First-principles data

According to ωB97M-V//ωB97X-D3(BJ), the dissociative attachment process e + CrO$_2$H$_2$ → H + CrO$_2$H⁻ in the gas phase (remark: not checked against measurements; unsure, as CCSD(T) disagrees; the double hybrid and the other functionals disagree) has a 0 K thermochemical threshold energy of -1.09 eV. At the r²SCAN-D4//ωB97X-D3(BJ) level, the fragmentation of gaseous AlF(OH)$_2$ into AlF(OH) and OH⁻ upon electron capture (remark: not checked against measurements) shows a 0 K thermochemical threshold energy of 3.65 eV. At the r²SCAN-D4//ωB97X-D3(BJ) level, the gas-phase dissociative ionization e⁻ + InFI2 → InFI + I⁺ + 2 e⁻ (remark: not checked against measurements) shows a 0 K thermochemical threshold energy of 12.89 eV. According to CCSD(T)//ωB97X-D3(BJ), CH$_3$CHNHCH(CH$_3$)$_2$⁻ formation through loss of neutral CH$_3$ in DEA to gaseous HNiPr$_2$ (parent molecule: diisopropylamine) (remark: not checked against measurements) has a 0 K thermochemical threshold energy of 3.76 eV. According to PBE0-D3(BJ)//ωB97X-D3(BJ), the dissociative (e,2e) reaction of gas-phase SiFClBr leading to neutral SiFCl and the Br⁺ ion (remark: not checked against measurements) has a 0 K thermochemical threshold energy of 13.99 eV. According to B2GP-PLYP-D3(BJ)//ωB97X-D3(BJ), the dipolar dissociation (DD) channel e + MoH$_4$ → H⁻ + [MoH$_3$]⁺ + e (gas phase, rearranged cation) (remark: not checked against measurements) has a 0 K thermochemical threshold energy of 9.34 eV. At the CCSD(T)//ωB97X-D3(BJ) level, the gas-phase dissociative electron attachment e⁻ + SiFCl2 → SiFCl⁻ + Cl (remark: not checked against measurements) shows a 0 K thermochemical threshold energy of 1.96 eV. At the ωB97M-V//ωB97X-D3(BJ) level, the gas-phase ion-pair formation e⁻ + VMe2 → VMe⁺ + CH3⁻ + e⁻ (remark: not checked against measurements; a structure keeps a stray imaginary mode) shows a 0 K thermochemical threshold energy of 9.08 eV. At the r²SCAN-D4//ωB97X-D3(BJ) level, the electron-impact fragmentation of SbH$_2$(NH$_2$) gas into the positive ion SbH$_2$⁺ and the negative ion NH$_2$⁻ (remark: not checked against measurements) shows a 0 K thermochemical threshold energy of 10.71 eV. According to ωB97M-V//ωB97X-D3(BJ), the gas-phase dissociative ionization e⁻ + BH3(thf) → BH2(thf) + H⁺ + 2 e⁻ (thf: tetrahydrofuran) (remark: not checked against measurements) has a 0 K thermochemical threshold energy of 17.82 eV. According to r²SCAN-D4//ωB97X-D3(BJ), the gas-phase dissociative electron attachment e⁻ + BMe(AsH3) → B(AsH3) + CH3⁻ (remark: not checked against measurements; a ground state's spin is unsure) has a 0 K thermochemical threshold energy of 3.55 eV. According to ωB97M-V//ωB97X-D3(BJ), the gas-phase dissociative ionization e⁻ + AuMe(PMe3) → Au(PMe3)⁺ + CH3 + 2 e⁻ (remark: not checked against measurements) has a 0 K thermochemical threshold energy of 8.81 eV. At the PBE0-D3(BJ)//ωB97X-D3(BJ) level, the gas-phase dissociative ionization e⁻ + MoCl3(OEt) → MoCl2(OEt) + Cl⁺ + 2 e⁻ (remark: not checked against measurements) shows a 0 K thermochemical threshold energy of 16.38 eV. At the CCSD(T)//ωB97X-D3(BJ) level, the electron-induced ion-pair dissociation of gaseous SnH$_2$(CO) into CO⁺ and SnH$_2$⁻ (remark: not checked against measurements) shows a 0 K thermochemical threshold energy of 13.21 eV. At the r²SCAN-D4//ωB97X-D3(BJ) level, the electron-impact fragmentation of SnH(NH$_2$)$_3$ gas into the positive ion SnH(NH$_2$)$_2$⁺ and the negative ion NH$_2$⁻ (remark: not checked against measurements) shows a 0 K thermochemical threshold energy of 9.09 eV. According to B2GP-PLYP-D3(BJ)//ωB97X-D3(BJ), the gas-phase dissociative electron attachment e⁻ + Te(iPr)Cl → TeCl⁻ + iPr (remark: not checked against measurements) has a 0 K thermochemical threshold energy of -0.17 eV.